DFT results

Within r2SCAN, the (O_i + Si_Hf) complex in HfO2 (#29) (charge 0, C1 symmetry, atom: the defect's Si, with 6 O as neighbours) (remark: the structure may be metastable in r2SCAN) is found to have an on-site IFC along the stiffest principal axis (rest of the lattice fixed) of 37.3 eV/Å², an on-site force constant along the intermediate principal axis (all other atoms fixed) of 21.4 eV/Å² and a minimum principal value of the onsite force-constant tensor Φii (all other atoms clamped) of 16.5 eV/Å².
Within r2SCAN, the (N_O + In_Zn) complex in B4 OZn (charge 0, C3v symmetry, atom: the defect's N, with 3 Zn and 1 In as neighbours) is found to have an on-site IFC along the stiffest principal axis (rest of the lattice fixed) of 19.4 eV/Å², an on-site force constant along the intermediate principal axis (all other atoms fixed) of 17.9 eV/Å² and a minimum principal value of the onsite force-constant tensor Φii (all other atoms clamped) of 17.5 eV/Å².